crystal	symmetry	functional	atomic volume [Å³ per atom]
Hg7In	Fm-3m	DFT-r2SCAN	26.7
CaInBr₃	No. 160	DFT-HSE06	38.2
NaLiAuF₆	No. 163	DFT-r2SCAN	12.8
Ti₇Mo₆	No. 166	DFT-PBEsol	16.3